Computed values

* α-cristobalite SiO2(101) with a single-silanol density of 4.9 nm⁻², band of the bend of OH bonded to Si (the 3rd highest in wavenumber of 3 such; one mode per cell) at the reacting site after the step O-SiH2I* + H2O → O-SiH2(OH)* + HI (earlier: SiH2I2 binds at O-H and loses I as HI), cell area 1.6 nm²: rev-vdW-DF2 (remark: not checked against measurements; the product may have lower forms) surface-normal component of the infrared intensity per cell 0.2 km/mol
* Si(001)-(2×1):H surface (termination intact outside the sites involved), band of the antisymmetric deformation of SiH3 bonded to Ge (4 modes per cell) at the reacting site after the step Si2H6(g) → SiH3* + SiH3* (at neighbouring atoms of two dimers in one row (bare Ge and bare Ge)), cell area 2.4 nm²: DFT (PBEsol) (remark: not checked against measurements; the product may have lower forms) surface-normal component of the infrared intensity per cell 6.4 km/mol